Computed values

crystal  system  theory  remark  entropy change of the reaction at 298 K and 1 bar [J/(mol K)]  ΔZPE of reaction [kJ mol⁻¹]
the gas-phase oxidative addition Rh(CH2CHCH2)(CO)2 + SiH2Cl2 → Rh(CH2CHCH2)(SiH2Cl)Cl(CO)2  -  ωB97X-D3(BJ)  a species has a lower, rearranged form  -174.1  6.0
gas-phase reaction Hf(CH3O)(MeCp)2(CH3) + Si(NH2)4 → Hf(CH3O)(MeCp)2(NH2) + Si(CH3)(NH2)3  second reactant: a molecular model of an amino group; surface modeled: silicon nitride  ωB97X-D3(BJ)  -  19.5  -2.1
homogeneous gas reaction SiH3N(CH3)2 + SiH2 → CH3N(CH3)SiH2SiH3 (bond insertion)  -  ωB97X-D3(BJ)  -  -147.2  14.0
gas-phase reaction Mo(cyclo[CH2CHCHCHCHCHCH])(CO)2 + Si(OH)(NH2)3 → MoH(cyclo[CH2CHCHCHCHCHCH])(OSi(NH2)3)(CO)2  second reactant: a molecular model of a silanol on nitride; surface modeled: silicon nitride  ωB97X-D3(BJ)  -  -195.4  -2.8
TaF5 + CH3CH(CH3)OH → Ta(CH3CH(CH3)O)F4 + HF (protonolysis, gas phase)  -  ωB97X-D3(BJ)  -  -23.2  -6.7
gas-phase addition Mo((CH3)3CN)2(N(CH3)2)2 + H2O → Mo((CH3)3CNH)((CH3)3CN)(N(CH3)2)2(OH)  -  ωB97X-D3(BJ)  -  -177.9  17.0
bimolecular gas-phase exchange RhCl3 + Zn(C2H5)2 → Rh(C2H5)Cl2 + Zn(C2H5)Cl  -  ωB97X-D3(BJ)  a ground state's spin is unsure  -12.2  3.2
the gas-phase ligand exchange TiCpCl3 + Si2H6 → TiHCpCl2 + SiH3SiH2Cl  -  ωB97X-D3(BJ)  -  7.1  -0.2
the gas-phase ligand exchange SiHCl3 + Al(C2H5)3 → SiCl3CH2CH3 + AlH(C2H5)2  -  ωB97X-D3(BJ)  -  8.6  -1.3
gas-phase conversion of TaCl5 to Ta(SiCl3)Cl4 via silylation by Si2Cl6 with release of SiCl4  -  ωB97X-D3(BJ)  -  -3.1  0.7
gas-phase ligand exchange SiH(N(CH3)2)3 + Al(CH3)3 → Si(CH3)(N(CH3)2)3 + AlH(CH3)2  -  ωB97X-D3(BJ)  -  -3.3  -1.0
addition reaction MoO2F2 + HCl → MoO(OH)ClF2 in the gas phase  -  ωB97X-D3(BJ)  -  -130.1  12.8
gas-phase reaction MoOCl4 + cyclo[OSiH2OSiH2] → MoO(OSiH2OSiH2Cl)Cl3  second reactant: a molecular model of a siloxane ring of two Si; surface modeled: silica  ωB97X-D3(BJ)  the new group bends back onto the metal, which a surface may not allow  -149.8  4.7
gas-phase abstraction Ir(EtCp)(cod) + OH → Ir(cyclo[CH2CH2CHCHCH2CHCHCH])(EtCp) + H2O  cod: 1,5-cyclooctadiene  ωB97X-D3(BJ)  -  15.2  -4.6
gas-phase reaction Hf(CH3)2Cp2 + cyclo[CH2SiH2CH2SiH2] → Hf(CH2SiH2CH2SiH2(cyclo[CHCHCHCHCH]))(CH3)2Cp  second reactant: a molecular model of a carbosilane ring of two Si; surface modeled: a low-k organosilicate  ωB97X-D3(BJ)  -  -146.9  -3.9
bimolecular gas-phase exchange TiCl4 + Zn(C2H5)2 → Ti(C2H5)Cl3 + Zn(C2H5)Cl  -  ωB97X-D3(BJ)  -  16.5  -1.1